First-principles data

ωB97M-V//ωB97X-D3(BJ) run on reaction of SiF₃CH₃ with HF to form SiF₄ and CH₄ in the gas phase (remark: this method missed its lab check on activation energies) finished: activation enthalpy at 298 K relative to the separated reactants on the singlet surface = 142.3 kJ/mol
rev-vdW-DF2 run on Ni substituting for one Si atom at a depth of 2.8 Å in Si/Ti-terminated C54-TiSi₂(131), axes a < b < c (remark: this method missed its lab check on pure metals) finished: Ni-for-Si replacement energy (reference states: ferromagnetic solid for Ni, elemental solid for Si) = 0.69 eV, energy change on moving the impurity to this site from an equivalent site 4.6 Å below the surface = -0.43 eV
rev-vdW-DF2//r2SCAN+rVV10 run on ZrCl4 adsorbed on α-cristobalite SiO2(101) with 4.9 NH2 per nm², coverage 0.61 per nm², intact (remark: not checked against measurements; the surface is metastable, as it has a lower form) finished: ΔE_ads (negative means binding) = -1.42 eV
PBE0-D3(BJ)/SMD//B3LYP-D4 run on the aqueous cleavage of the Si-O bond of Si(OSiH3)F2-OSiH3 (a cluster model of SiO2) by F⁻, 6 further explicit waters, etchant at 1 mol/L, associative path (remark: this method missed its lab check) finished: G(TS4) − G(separated reactants) for H transfer at 25 °C = 26.3 kJ/mol, Gibbs free energy of the fourth intermediate (adduct) relative to the separated reactants at 25 °C = 30.7 kJ/mol, free-energy difference at 25 °C (fifth transition state, with Si–O cleavage, minus separated reactants) = 35.6 kJ/mol, G_rel of the product complex (25 °C, reference: infinitely separated reactants) = -3.8 kJ/mol